Relaxed structures from a DFT study of the reaction O-Zr(NEtMe)3* + H2O + H2O → O-Zr(NEtMe)2(OH)* + HNEtMe + H2O (co-reactant's ligand exchange; following O-H* + Zr(NEtMe)4 → O-Zr(NEtMe)3* + HNEtMe; the grafted Zr is bonded to one O and one OH of the surface) on α-cristobalite SiO2(101) with 4.9 single silanols per nm²

They can include metastable forms, forms that only their symmetry keeps from distorting, and reference structures, such as a clean host or a free molecule. Many lattices were held, and may come from another functional. Learned potentials proposed many of the starting structures, and made any amorphous part.

A slab (9 C, 43 H, 3 N, 66 O, 32 Si and 1 Zr atoms), relaxed in r2SCAN+rVV10 with the first 40 atoms held:
154
Lattice="12.8567 0 0 -2.0524 12.6918 0 0 0 27.5" pbc="T T F"
H 7.08 2.814 6
H 3.353 5.987 6
H -0.375 9.16 6
H 8.755 12.333 6
H 1.73 0.184 6.474
H 10.859 3.357 6.474
H 7.132 6.53 6.474
H 3.405 9.703 6.474
O 5.86 1.102 7.332
O 2.133 4.275 7.332
O 11.262 7.448 7.332
O 7.535 10.621 7.332
Si 6.589 2.542 7.355
Si 2.862 5.715 7.355
Si -0.866 8.888 7.355
Si 8.264 12.061 7.355
Si 2.254 0.295 7.843
O 9.267 0.518 7.773
Si 11.383 3.467 7.843
O 5.539 3.691 7.773
Si 7.656 6.64 7.843
O 1.812 6.864 7.773
Si 3.929 9.813 7.843
O 10.941 10.037 7.773
O 0 2.816 7.898
O 9.129 5.989 7.898
O 5.402 9.162 7.898
O 1.675 12.335 7.898
Si 5.232 0.017 8.345
O 2.383 1.84 8.29
Si 1.505 3.19 8.345
O 11.512 5.013 8.29
Si 10.634 6.363 8.345
O 7.785 8.186 8.29
Si 6.907 9.536 8.345
O 4.058 11.358 8.29
O 7.806 2.577 8.414
O 4.078 5.75 8.414
O 0.351 8.923 8.414
O 9.481 12.096 8.414
Si 9.111 1.722 8.853
O 10.405 2.684 8.864
Si 5.375 4.884 8.852
O 6.675 5.849 8.864
Si 1.653 8.065 8.853
O 2.953 9.024 8.864
Si 10.785 11.238 8.855
O -0.775 12.198 8.863
O 5.229 0.664 9.82
O 1.492 3.899 9.781
O 10.646 7.005 9.826
O 6.87 10.198 9.829
O 5.192 4.229 10.317
O 8.979 1.146 10.364
O 1.48 7.487 10.353
O 10.629 10.654 10.356
O 0.016 2.301 11.241
Si 0.808 3.719 11.22
Si 4.495 0.553 11.254
O 9.061 5.468 11.261
Si 9.928 6.836 11.254
O 5.365 8.627 11.286
Si 6.197 10.013 11.283
O 1.648 11.835 11.317
O 3.533 1.813 11.501
O -0.225 4.937 11.503
O 8.959 8.1 11.532
O 5.212 11.243 11.673
Si 9.418 1.455 11.897
Si 5.594 4.522 11.858
Si 1.896 7.774 11.894
Si 11.065 10.949 11.893
O 5.726 6.122 12.031
O 9.484 3.04 12.185
O 7.068 3.949 12.211
O 3.351 7.165 12.248
O 2.012 9.353 12.188
O -1.699 12.531 12.169
O 10.874 0.896 12.293
O 1.978 3.821 12.31
Si 4.926 7.477 12.349
O -0.341 10.353 12.264
O 5.693 0.578 12.366
Si 12.455 1.246 12.408
Si 8.609 4.38 12.38
O 11.054 6.836 12.422
O 7.369 10.025 12.404
Si 1.225 10.745 12.449
Si -0.442 5.996 12.709
Si 8.718 9.186 12.71
Si 4.968 12.444 12.727
O 8.316 0.708 12.835
Si 3.214 2.841 12.754
O 0.797 7.032 12.831
O 9.965 10.202 12.832
O 4.533 3.828 12.851
O 0.007 1.878 13.847
O 8.876 5.012 13.865
O 5.322 7.956 13.853
O 1.627 11.323 13.893
H 0.993 1.929 14.006
H 6.275 7.987 14.038
O 2.792 2.079 14.062
H 9.802 4.984 14.149
O -0.739 5.205 14.107
O 8.379 8.409 14.112
H -0.327 4.336 14.215
O 4.615 11.866 14.247
H 6.079 1.908 14.262
H 8.83 7.57 14.267
H 5.269 11.269 14.635
H 3.082 8.493 14.776
H 3.918 1.674 15.037
H -1.101 10.654 15.015
H 10.598 11.989 15.136
H 2.04 0.228 15.224
C 5.927 2.068 15.327
H 5.255 9.48 15.372
H 5.887 3.15 15.485
H 1.621 9.158 15.503
C 2.64 8.813 15.727
C -1.49 11.433 15.677
Zr 2.462 11.749 15.657
N 4.673 1.417 15.763
H 6.782 1.661 15.877
C -0.373 12.374 16.105
H 2.596 3.239 16.241
H 1.939 6.831 16.206
H 4.132 4.098 16.328
N 3.396 9.953 16.281
C 4.832 9.704 16.358
H 10.889 10.948 16.533
C 2.541 7.618 16.669
N 0.761 11.702 16.748
H 1.281 0.451 16.791
C 3.497 3.371 16.841
H 5.344 10.568 16.792
H 3.526 7.192 16.882
C 4.2 2.034 17.034
H 5.08 8.834 16.984
H 3.528 1.328 17.531
O 3.848 12.333 17.471
H 2.069 7.9 17.615
H 5.073 2.189 17.688
H 3.224 3.788 17.815
H 5.74 0.505 17.865
H -0.281 10.258 17.902
C 0.418 11.099 18.018
H 3.326 9.939 18.052
H 3.843 11.657 18.206
H 1.305 10.725 18.529
H -0.067 11.834 18.681
O 3.524 10.238 18.995
H 4.273 9.711 19.288

A slab (9 C, 43 H, 3 N, 66 O, 32 Si and 1 Zr atoms), relaxed in r2SCAN+rVV10 with the first 40 atoms held:
154
Lattice="12.8567 0 0 -2.0524 12.6918 0 0 0 27.5" pbc="T T F"
H 7.08 2.814 6
H 3.353 5.987 6
H -0.375 9.16 6
H 8.755 12.333 6
H 1.73 0.184 6.474
H 10.859 3.357 6.474
H 7.132 6.53 6.474
H 3.405 9.703 6.474
O 5.86 1.102 7.332
O 2.133 4.275 7.332
O 11.262 7.448 7.332
O 7.535 10.621 7.332
Si 6.589 2.542 7.355
Si 2.862 5.715 7.355
Si -0.866 8.888 7.355
Si 8.264 12.061 7.355
Si 2.254 0.295 7.843
O 9.267 0.518 7.773
Si 11.383 3.467 7.843
O 5.539 3.691 7.773
Si 7.656 6.64 7.843
O 1.812 6.864 7.773
Si 3.929 9.813 7.843
O 10.941 10.037 7.773
O 0 2.816 7.898
O 9.129 5.989 7.898
O 5.402 9.162 7.898
O 1.675 12.335 7.898
Si 5.232 0.017 8.345
O 2.383 1.84 8.29
Si 1.505 3.19 8.345
O 11.512 5.013 8.29
Si 10.634 6.363 8.345
O 7.785 8.186 8.29
Si 6.907 9.536 8.345
O 4.058 11.358 8.29
O 7.806 2.577 8.414
O 4.078 5.75 8.414
O 0.351 8.923 8.414
O 9.481 12.096 8.414
Si 9.111 1.721 8.857
O 10.406 2.682 8.865
Si 5.374 4.888 8.862
O 6.679 5.846 8.865
Si 1.652 8.065 8.85
O 2.953 9.022 8.867
Si 10.78 11.24 8.853
O -0.772 12.19 8.866
O 5.218 0.651 9.831
O 1.513 3.889 9.782
O 10.654 6.997 9.829
O 6.926 10.184 9.823
O 1.469 7.483 10.349
O 8.967 1.154 10.369
O 5.176 4.321 10.364
O 10.571 10.676 10.354
O 0.076 2.22 11.21
Si 0.838 3.657 11.217
O 9.112 5.391 11.24
O 5.425 8.54 11.22
Si 4.53 0.494 11.287
Si 9.949 6.779 11.257
Si 6.229 9.948 11.251
O 1.669 11.777 11.314
O -0.223 4.852 11.499
O 3.565 1.737 11.6
O 8.958 8.019 11.562
O 5.22 11.164 11.583
Si 9.404 1.407 11.914
Si 5.588 4.536 11.92
Si 1.89 7.733 11.891
Si 11.029 10.914 11.891
O 7.07 3.948 12.2
O 3.363 7.161 12.225
O 1.986 9.306 12.237
O -0.372 10.279 12.163
O 10.884 0.87 12.261
O 9.456 2.981 12.269
O 2.006 3.775 12.304
O 5.729 6.119 12.252
O -1.702 12.479 12.254
O 5.739 0.468 12.379
Si 12.461 1.216 12.404
Si 8.613 4.35 12.387
O 11.083 6.778 12.417
Si 4.927 7.506 12.375
O 7.374 9.961 12.397
Si 1.172 10.698 12.416
Si -0.43 5.912 12.702
Si 8.715 9.116 12.727
Si 5.006 12.297 12.72
O 8.332 0.599 12.832
Si 3.224 2.803 12.818
O 0.817 6.946 12.825
O 9.961 10.139 12.841
O 4.546 3.788 12.893
O -0.017 1.921 13.82
O 8.873 5.049 13.847
O 5.234 8.212 13.823
O 1.444 11.284 13.888
H 0.968 1.981 14.006
O 2.744 2.103 14.141
H 9.792 4.995 14.15
O -0.726 5.111 14.092
H 6.168 8.2 14.085
O 8.388 8.351 14.135
H -0.383 4.206 14.155
H 8.686 7.434 14.207
H 4.922 10.598 14.15
O 4.736 11.548 14.162
H 5.856 1.52 14.398
H 2.783 8.822 14.51
H 0.282 8.773 14.773
H 1.541 0.128 15.055
H 3.747 1.658 15.276
H 10.896 10.801 15.344
H 9.956 12.295 15.345
C 5.785 1.696 15.47
H 5.936 2.768 15.631
C 2.804 8.63 15.583
H 2.767 7.549 15.743
Zr 1.905 11.676 15.771
C 0.364 8.763 15.865
C 10.703 11.722 15.9
H 6.582 1.151 15.984
N 4.465 1.254 15.955
H 0.807 6.626 15.966
H 3.741 9.007 15.99
C -0.889 12.556 16.052
H -0.881 7.038 16.18
N 1.681 9.341 16.223
H -0.397 9.445 16.25
C 0.136 7.363 16.41
H 0.92 0.826 16.534
H 2.988 3.476 16.627
H 4.424 11.559 16.58
N 0.197 11.917 16.795
H 4.68 3.904 16.908
O 3.541 11.376 16.915
H 10.27 11.458 16.869
H 1.809 9.249 17.237
C 4.184 1.81 17.301
C 3.85 3.296 17.276
H 0.261 7.346 17.497
H 3.339 1.26 17.722
H 5.051 1.605 17.939
C -0.084 11.627 18.185
H 3.606 3.641 18.284
H 3.31 10.345 18.336
H -0.846 10.843 18.3
H 0.819 11.282 18.698
H -0.454 12.521 18.709
O 2.826 9.734 18.934
H 3.495 9.268 19.441

A slab (9 C, 43 H, 3 N, 66 O, 32 Si and 1 Zr atoms), relaxed in r2SCAN+rVV10 with the first 40 atoms held:
154
Lattice="12.8567 0 0 -2.0524 12.6918 0 0 0 27.5" pbc="T T F"
H 7.08 2.814 6
H 3.353 5.987 6
H -0.375 9.16 6
H 8.755 12.333 6
H 1.73 0.184 6.474
H 10.859 3.357 6.474
H 7.132 6.53 6.474
H 3.405 9.703 6.474
O 5.86 1.102 7.332
O 2.133 4.275 7.332
O 11.262 7.448 7.332
O 7.535 10.621 7.332
Si 6.589 2.542 7.355
Si 2.862 5.715 7.355
Si -0.866 8.888 7.355
Si 8.264 12.061 7.355
Si 2.254 0.295 7.843
O 9.267 0.518 7.773
Si 11.383 3.467 7.843
O 5.539 3.691 7.773
Si 7.656 6.64 7.843
O 1.812 6.864 7.773
Si 3.929 9.813 7.843
O 10.941 10.037 7.773
O 0 2.816 7.898
O 9.129 5.989 7.898
O 5.402 9.162 7.898
O 1.675 12.335 7.898
Si 5.232 0.017 8.345
O 2.383 1.84 8.29
Si 1.505 3.19 8.345
O 11.512 5.013 8.29
Si 10.634 6.363 8.345
O 7.785 8.186 8.29
Si 6.907 9.536 8.345
O 4.058 11.358 8.29
O 7.806 2.577 8.414
O 4.078 5.75 8.414
O 0.351 8.923 8.414
O 9.481 12.096 8.414
Si 9.11 1.719 8.857
O 10.405 2.682 8.866
Si 5.375 4.889 8.862
O 6.679 5.847 8.863
Si 1.652 8.065 8.85
O 2.954 9.022 8.864
Si 10.783 11.237 8.854
O -0.776 12.195 8.863
O 5.217 0.683 9.813
O 1.489 3.879 9.791
O 10.637 6.995 9.832
O 6.937 10.201 9.813
O 1.463 7.482 10.344
O 10.605 10.646 10.348
O 8.972 1.141 10.373
O 5.187 4.327 10.366
Si 0.819 3.69 11.238
O 5.439 8.548 11.187
Si 6.234 9.957 11.233
Si 4.507 0.537 11.259
O 0.023 2.273 11.268
O 9.117 5.402 11.28
Si 9.942 6.799 11.269
O 1.655 11.818 11.28
O -0.213 4.911 11.523
O 5.203 11.168 11.544
O 3.556 1.786 11.574
O 8.945 8.036 11.571
Si 9.412 1.399 11.913
Si 5.587 4.557 11.923
Si 1.901 7.771 11.876
Si 11.059 10.919 11.884
O 7.064 3.962 12.225
O 5.737 6.141 12.246
O 3.369 7.17 12.185
O 2.027 9.348 12.17
O -0.34 10.313 12.204
O -1.698 12.495 12.182
O 5.739 0.52 12.335
O 10.878 0.866 12.31
O 9.433 2.968 12.271
O 1.989 3.795 12.325
Si 4.927 7.526 12.349
Si 12.465 1.212 12.433
Si 8.611 4.351 12.412
O 11.079 6.823 12.425
O 7.372 10 12.383
Si 1.216 10.733 12.41
Si -0.419 5.984 12.718
Si 8.713 9.153 12.722
Si 4.973 12.31 12.653
O 8.338 0.567 12.844
Si 3.218 2.826 12.818
O 0.824 7.018 12.828
O 9.969 10.161 12.826
O 4.532 3.824 12.889
O 5.217 8.265 13.781
O 0.011 1.825 13.879
O 8.886 5.001 13.888
O 1.589 11.32 13.853
H 0.998 1.893 14.05
O 2.778 2.099 14.138
O -0.717 5.216 14.128
H 6.145 8.255 14.066
O 8.353 8.421 14.139
O 4.655 11.584 14.107
H 9.817 5.003 14.157
H 4.814 10.624 14.157
H -0.253 4.382 14.278
H 8.738 7.551 14.297
H 6.257 1.577 14.404
H 8.714 0.256 14.854
H 2.886 8 14.891
H 3.923 1.519 15.123
H 1.536 9.102 15.135
H -0.965 10.5 15.057
H 5.677 3.03 15.184
H 2.029 0.098 15.404
C 5.896 1.972 15.352
H 10.634 11.693 15.409
C 2.393 8.639 15.641
Zr 2.554 11.562 15.588
O 8.756 0.158 15.819
N 4.698 1.237 15.797
C -1.36 11.166 15.829
H 9.366 0.84 16.117
H 6.686 1.892 16.103
N 3.326 9.696 16.055
H 3.271 3.497 16.347
H 4.754 8.159 16.271
C -0.291 12.162 16.264
H 1.179 7.016 16.373
H 5.403 9.773 16.464
H 5.192 12.462 16.542
C 4.52 9.153 16.672
H 11.144 10.552 16.662
C 1.868 7.765 16.775
N 0.918 11.527 16.792
H 1.346 0.158 17.021
O 4.377 12.095 16.976
C 4.262 1.742 17.128
H 4.853 3.851 17.069
C 3.956 3.235 17.158
H 2.679 7.232 17.278
H 3.367 1.183 17.403
H 4.687 11.313 17.447
H 1.335 8.362 17.517
H 4.432 9.039 17.766
H 5.041 1.486 17.855
H 3.479 3.488 18.109
C 0.76 11.015 18.133
H -0.038 10.262 18.209
H 1.688 10.544 18.473
H 0.512 11.824 18.841

A slab (9 C, 43 H, 3 N, 66 O, 32 Si and 1 Zr atoms), relaxed in r2SCAN+rVV10 with the first 40 atoms held:
154
Lattice="12.8567 0 0 -2.0524 12.6918 0 0 0 27.5" pbc="T T F"
H 7.08 2.814 6
H 3.353 5.987 6
H -0.375 9.16 6
H 8.755 12.333 6
H 1.73 0.184 6.474
H 10.859 3.357 6.474
H 7.132 6.53 6.474
H 3.405 9.703 6.474
O 5.86 1.102 7.332
O 2.133 4.275 7.332
O 11.262 7.448 7.332
O 7.535 10.621 7.332
Si 6.589 2.542 7.355
Si 2.862 5.715 7.355
Si -0.866 8.888 7.355
Si 8.264 12.061 7.355
Si 2.254 0.295 7.843
O 9.267 0.518 7.773
Si 11.383 3.467 7.843
O 5.539 3.691 7.773
Si 7.656 6.64 7.843
O 1.812 6.864 7.773
Si 3.929 9.813 7.843
O 10.941 10.037 7.773
O 0 2.816 7.898
O 9.129 5.989 7.898
O 5.402 9.162 7.898
O 1.675 12.335 7.898
Si 5.232 0.017 8.345
O 2.383 1.84 8.29
Si 1.505 3.19 8.345
O 11.512 5.013 8.29
Si 10.634 6.363 8.345
O 7.785 8.186 8.29
Si 6.907 9.536 8.345
O 4.058 11.358 8.29
O 7.806 2.577 8.414
O 4.078 5.75 8.414
O 0.351 8.923 8.414
O 9.481 12.096 8.414
Si 1.652 8.066 8.848
Si 9.11 1.72 8.857
O 10.405 2.681 8.867
Si 5.375 4.891 8.861
O 6.68 5.847 8.863
O 2.954 9.023 8.864
Si 10.784 11.237 8.856
O -0.776 12.196 8.863
O 5.211 0.665 9.822
O 1.487 3.881 9.789
O 10.635 6.996 9.831
O 6.937 10.203 9.812
O 1.461 7.485 10.34
O 8.97 1.143 10.374
O 5.186 4.333 10.367
O 10.618 10.645 10.353
Si 0.811 3.69 11.233
O 5.436 8.552 11.185
Si 6.232 9.959 11.232
Si 4.504 0.534 11.271
O 0.023 2.268 11.261
O 9.107 5.403 11.27
Si 9.935 6.799 11.265
O 1.649 11.82 11.33
O -0.23 4.902 11.515
O 5.201 11.171 11.542
O 3.562 1.796 11.565
O 8.94 8.039 11.565
Si 9.408 1.403 11.914
Si 5.583 4.567 11.923
Si 1.896 7.768 11.873
Si 11.06 10.918 11.893
O 7.057 3.966 12.227
O 3.368 7.17 12.174
O 2.02 9.341 12.187
O -0.344 10.317 12.24
O -1.705 12.496 12.186
O 5.739 0.522 12.346
O 10.874 0.873 12.314
O 9.423 2.972 12.273
O 1.981 3.8 12.319
O 5.737 6.15 12.25
Si 4.923 7.533 12.349
Si 12.463 1.215 12.431
Si 8.604 4.357 12.408
O 11.068 6.817 12.423
O 7.368 10.003 12.384
Si 1.215 10.725 12.456
Si -0.429 5.977 12.71
Si 8.709 9.152 12.721
Si 4.972 12.307 12.656
O 8.339 0.563 12.845
Si 3.214 2.834 12.808
O 0.815 7.008 12.81
O 9.963 10.162 12.828
O 4.523 3.836 12.887
O 5.211 8.279 13.78
O 0.01 1.835 13.874
O 8.88 5.017 13.879
O 1.594 11.285 13.908
H 0.997 1.903 14.043
O 2.778 2.1 14.125
O -0.722 5.21 14.121
H 6.137 8.255 14.071
O 8.349 8.414 14.135
H 4.825 10.608 14.137
O 4.655 11.566 14.107
H 9.809 5.009 14.155
H 6.337 1.616 14.346
H -0.261 4.373 14.27
H 8.728 7.54 14.285
H 2.855 7.562 14.652
H 8.778 0.236 14.808
H 3.992 1.597 15.07
H 5.786 3.093 15.1
H -0.918 10.614 15.098
C 5.983 2.034 15.286
H 2.06 0.221 15.405
H 10.671 11.798 15.44
H 1.57 6.844 15.631
Zr 2.587 11.64 15.615
N 4.77 1.33 15.744
C 2.489 7.436 15.67
O 8.826 0.114 15.77
H 1.31 9.217 15.845
C -1.316 11.286 15.863
H 6.77 1.951 16.04
H 9.524 0.704 16.07
H 3.39 3.634 16.23
H 3.231 6.858 16.225
N 3.286 9.778 16.236
C 2.201 8.786 16.317
C -0.257 12.303 16.277
H 4.788 8.297 16.388
H 5.257 12.528 16.52
H 5.363 9.928 16.589
H -1.659 10.681 16.707
C 4.513 9.27 16.809
N 0.958 11.696 16.824
H 4.977 3.973 16.949
H 1.373 0.312 17.018
O 4.424 12.22 16.963
C 4.339 1.878 17.059
C 4.067 3.378 17.05
H 3.43 1.347 17.342
H 1.933 8.623 17.376
H 4.693 11.455 17.485
H 5.108 1.624 17.798
H 4.446 9.134 17.905
H 3.591 3.664 17.992
C 0.807 11.217 18.179
H 0.016 10.459 18.274
H 1.74 10.765 18.53
H 0.553 12.042 18.865

A slab (9 C, 43 H, 3 N, 66 O, 32 Si and 1 Zr atoms), relaxed in r2SCAN+rVV10 with the first 40 atoms held:
154
Lattice="12.8567 0 0 -2.0524 12.6918 0 0 0 27.5" pbc="T T F"
H 7.08 2.814 6
H 3.353 5.987 6
H -0.375 9.16 6
H 8.755 12.333 6
H 1.73 0.184 6.474
H 10.859 3.357 6.474
H 7.132 6.53 6.474
H 3.405 9.703 6.474
O 5.86 1.102 7.332
O 2.133 4.275 7.332
O 11.262 7.448 7.332
O 7.535 10.621 7.332
Si 6.589 2.542 7.355
Si 2.862 5.715 7.355
Si -0.866 8.888 7.355
Si 8.264 12.061 7.355
Si 2.254 0.295 7.843
O 9.267 0.518 7.773
Si 11.383 3.467 7.843
O 5.539 3.691 7.773
Si 7.656 6.64 7.843
O 1.812 6.864 7.773
Si 3.929 9.813 7.843
O 10.941 10.037 7.773
O 0 2.816 7.898
O 9.129 5.989 7.898
O 5.402 9.162 7.898
O 1.675 12.335 7.898
Si 5.232 0.017 8.345
O 2.383 1.84 8.29
Si 1.505 3.19 8.345
O 11.512 5.013 8.29
Si 10.634 6.363 8.345
O 7.785 8.186 8.29
Si 6.907 9.536 8.345
O 4.058 11.358 8.29
O 7.806 2.577 8.414
O 4.078 5.75 8.414
O 0.351 8.923 8.414
O 9.481 12.096 8.414
Si 1.651 8.065 8.848
Si 9.11 1.72 8.858
O 10.405 2.682 8.865
Si 5.375 4.89 8.862
O 6.68 5.847 8.864
O 2.954 9.021 8.865
Si 10.781 11.237 8.854
O -0.775 12.193 8.864
O 5.23 0.67 9.819
O 1.499 3.874 9.794
O 10.642 6.994 9.832
O 6.93 10.198 9.817
O 1.454 7.476 10.338
O 10.591 10.647 10.347
O 8.971 1.146 10.372
O 5.181 4.333 10.369
Si 0.833 3.661 11.24
O 5.466 8.509 11.181
Si 6.239 9.93 11.24
Si 4.512 0.5 11.257
O 0.042 2.242 11.25
O 9.132 5.377 11.265
Si 9.954 6.776 11.27
O 1.65 11.788 11.251
O -0.203 4.874 11.538
O 3.566 1.751 11.574
O 8.952 8.007 11.585
O 5.191 11.115 11.586
Si 9.409 1.386 11.918
Si 5.593 4.539 11.925
Si 1.902 7.753 11.868
Si 11.055 10.904 11.881
O 7.074 3.944 12.202
O 3.373 7.151 12.158
O 2.029 9.329 12.171
O -0.345 10.283 12.178
O -1.692 12.476 12.199
O 10.882 0.846 12.285
O 9.444 2.955 12.287
O 2.004 3.756 12.329
O 5.737 6.118 12.281
Si 4.928 7.505 12.345
O 5.725 0.453 12.353
Si 12.464 1.195 12.421
Si 8.619 4.336 12.404
O 11.092 6.796 12.423
O 7.383 9.974 12.387
Si 1.206 10.711 12.387
Si -0.408 5.956 12.724
Si 8.724 9.129 12.729
Si 4.987 12.283 12.677
O 8.329 0.554 12.824
Si 3.236 2.79 12.819
O 0.834 6.993 12.824
O 9.974 10.145 12.833
O 4.551 3.785 12.891
O 5.188 8.268 13.774
O 1.562 11.316 13.828
O 0.005 1.831 13.861
O 8.871 5.018 13.87
H 0.986 1.883 14.037
O 2.808 2.058 14.14
O -0.696 5.199 14.141
H 6.108 8.252 14.081
H 4.709 10.578 14.133
H 6.044 1.661 14.243
H 9.789 4.983 14.175
O 8.374 8.41 14.157
O 4.721 11.554 14.159
H -0.284 4.334 14.267
H 8.72 7.518 14.29
H 2.841 7.977 14.738
H 1.45 9.04 14.919
H 3.926 1.505 15.122
H 1.948 0.09 15.342
C 5.942 1.826 15.313
H 6.204 11.901 15.386
H 5.933 2.909 15.465
C 2.271 8.566 15.471
Zr 2.427 11.5 15.619
N 4.698 1.196 15.799
H 6.815 1.411 15.828
H 1.04 6.881 15.987
N 3.144 9.614 16.023
H -1.224 11.649 16.119
H 4.61 8.126 16.279
O 6.49 11.992 16.312
C -0.353 12.3 16.294
H 2.901 3.214 16.375
H 7.279 11.448 16.403
C 1.668 7.615 16.5
H 4.497 3.907 16.678
C 4.259 9.049 16.759
H 5.106 9.739 16.79
N 0.778 11.533 16.799
H 1.387 0.41 16.979
C 3.762 3.188 17.045
H 2.441 7.067 17.044
C 4.319 1.771 17.117
H 4.988 11.842 17.054
H 1.048 8.149 17.224
O 4.026 11.919 17.286
H 3.581 1.108 17.572
H 5.974 0.111 17.658
H 5.208 1.771 17.771
H 3.998 8.807 17.799
H -0.401 10.197 17.906
H 3.451 3.509 18.043
C 0.503 10.818 18.032
H 1.337 10.133 18.219
H -0.503 12.425 19.118
C 0.324 11.723 19.249
H 1.235 12.299 19.438
H 0.113 11.125 20.14

A slab (9 C, 43 H, 3 N, 66 O, 32 Si and 1 Zr atoms), relaxed in r2SCAN+rVV10 with the first 40 atoms held:
154
Lattice="12.8567 0 0 -2.0524 12.6918 0 0 0 27.5" pbc="T T F"
H 7.08 2.814 6
H 3.353 5.987 6
H -0.375 9.16 6
H 8.755 12.333 6
H 1.73 0.184 6.474
H 10.859 3.357 6.474
H 7.132 6.53 6.474
H 3.405 9.703 6.474
O 5.86 1.102 7.332
O 2.133 4.275 7.332
O 11.262 7.448 7.332
O 7.535 10.621 7.332
Si 6.589 2.542 7.355
Si 2.862 5.715 7.355
Si -0.866 8.888 7.355
Si 8.264 12.061 7.355
Si 2.254 0.294 7.843
O 9.266 0.518 7.774
Si 11.383 3.467 7.843
O 5.539 3.691 7.774
Si 7.656 6.64 7.843
O 1.812 6.864 7.774
Si 3.929 9.813 7.843
O 10.942 10.037 7.774
O 0 2.816 7.898
O 9.129 5.989 7.898
O 5.402 9.162 7.898
O 1.675 12.335 7.898
Si 5.232 0.017 8.345
O 2.383 1.84 8.29
Si 1.505 3.19 8.345
O 11.512 5.013 8.29
Si 10.634 6.363 8.345
O 7.785 8.186 8.29
Si 6.907 9.536 8.345
O 4.058 11.358 8.29
O 7.806 2.577 8.414
O 4.078 5.75 8.414
O 0.351 8.923 8.414
O 9.48 12.096 8.414
Si 9.105 1.72 8.845
Si 10.784 11.238 8.849
O 10.408 2.674 8.869
Si 5.379 4.89 8.852
O 6.68 5.851 8.865
Si 1.652 8.064 8.85
O 2.954 9.021 8.866
O -0.778 12.201 8.866
O 5.241 0.693 9.81
O 1.518 3.816 9.833
O 10.642 7.005 9.83
O 6.901 10.192 9.822
O 8.912 1.121 10.336
O 5.206 4.291 10.34
O 1.47 7.45 10.332
O 10.62 10.638 10.34
O 1.752 11.724 11.212
Si 4.572 0.454 11.26
O 0.078 2.203 11.33
Si 0.888 3.61 11.3
O 9.23 5.34 11.279
Si 10.005 6.76 11.29
O 5.511 8.531 11.292
Si 6.272 9.955 11.287
O 3.577 1.665 11.637
O -0.119 4.834 11.625
O 8.98 7.954 11.666
O 5.261 11.151 11.679
Si 9.43 1.342 11.847
Si 1.991 7.702 11.846
Si 5.703 4.509 11.867
Si -1.702 10.853 11.856
O 10.887 0.693 12.093
O 7.171 3.873 12.109
O 3.449 7.051 12.086
O 2.144 9.272 12.146
O -0.241 10.236 12.106
O 9.573 2.902 12.224
O 5.857 6.082 12.198
O -1.606 12.428 12.205
O 5.772 0.472 12.353
Si 12.43 1.078 12.376
O 2.045 3.634 12.42
Si 8.711 4.264 12.38
O 11.178 6.8 12.405
Si 4.989 7.433 12.372
O 7.482 10.007 12.364
Si 1.315 10.65 12.362
Si 8.79 9.147 12.74
O 8.383 0.599 12.846
Si 3.37 2.774 12.821
O 4.651 3.776 12.842
Si -0.335 5.972 12.759
O 0.934 6.968 12.834
O 10.094 10.089 12.817
Si 5.022 12.319 12.773
O 1.652 11.265 13.787
O 12.555 1.615 13.918
O 8.907 4.873 13.876
O 5.162 8.02 13.877
H 6.174 1.833 14.237
O 3.066 2.119 14.247
H 9.812 4.866 14.217
O -0.673 5.304 14.208
H 6.06 8.035 14.229
O 8.401 8.573 14.228
H 0.598 1.646 14.279
O 4.688 11.748 14.263
H 9.482 0.841 14.635
H -0.049 4.665 14.564
H 8.981 7.922 14.635
H 2.83 8.841 14.801
H 5.452 11.304 14.756
H 3.805 1.752 14.902
H 10.966 0.872 15.022
H -0.199 12.653 14.972
H 7.32 10.1 15.12
H -1.078 10.312 15.139
H 10.486 11.522 15.186
O 10.096 0.575 15.333
C 6.089 1.964 15.315
H 5.964 3.042 15.485
O 6.806 10.834 15.485
H 7.414 11.608 15.502
Zr 2.535 11.791 15.529
C -1.505 11.128 15.73
H 7.04 1.663 15.781
H 2.536 7.452 15.837
C 2.542 8.544 15.815
N 4.948 1.212 15.85
C -0.461 12.221 15.946
H 1.523 8.897 16.01
H 1.146 0.347 16.545
N 0.764 11.756 16.58
H 4.16 3.721 16.697
H 4.526 8.7 16.653
H 10.988 10.719 16.676
C 3.517 9.108 16.835
N 3.551 10.554 16.785
H 2.765 2.655 16.895
C 4.663 1.668 17.227
C 3.757 2.894 17.288
H 5.615 1.887 17.735
H 5.438 10.806 17.709
H 4.411 12.244 17.7
H 4.189 0.858 17.792
H 3.228 8.779 17.849
C 4.398 11.15 17.798
C 0.559 11.332 17.949
H -0.107 10.459 18.03
H 3.647 3.237 18.321
H 1.513 11.056 18.404
H 0.109 12.136 18.556
H 4.044 10.916 18.815
